Computed values

orthorhombic AlCdInO4 in Imma
functional: DFT (PBE)
energy of mixing from CdIn2O4 and CdAl2O4 in the Fd-3m structure: 33.35 meV/atom